Compound	Space group	Case	Theory	Surface energy [J/m2]
cubic SrMg	Pm-3m	(1 1 0) surface, 11.8-Å-thick slab	PET-OMAD-S (machine-learned potential)	0.4